First-principles data

| compound | symmetry | case | theory | calculated E_gap [eV] |
|---|---|---|---|---|
| (110) MgIrRhAl surface | F-43m | film 4.3 angstroms in thickness | HSE06 | 0.0 |
| (010) MoInO4 surface | Cmmm | film 6.8 angstroms in thickness | r2SCAN+rVV10 | 0.0 |
| InSe2 | C2/m | - | HSE06+D3(BJ) | 0.9 |
| (010) Zr2ZnSi surface | Amm2 | film 5.7 angstroms in thickness | HSE06 | 0.0 |
| (10-11) SrMg2As2 surface | P-3m1 | film 6.8 angstroms in thickness | HISS | 2.5 |
| Ru3CuAl2 | P-3m1 | (10-10) surface, 7.3 Å film | HSE12s | 0.0 |
| PtGeTe | Pca2_1 | - | HSE06 | 0.3 |
| V6CuP | P3 | - | HSE06 | 0.0 |
| YAu2In | - | film with its surfaces parallel to the (110) planes, ~7 Å thick, outermost Au replaced by Ag | GGA-PBEsol | 0.0 |
| (001) Cu2Al surface | I4_1/amd | film 5.6 angstroms in thickness | HISS | 0.0 |
| (001) Ta5Nb6Pd surface | Immm | film 13.7 angstroms in thickness | HSE06 | 0.0 |
| CaPS3 | R-3 | atomically thin sheet, 4 monolayers | r2SCAN+D4 | 3.1 |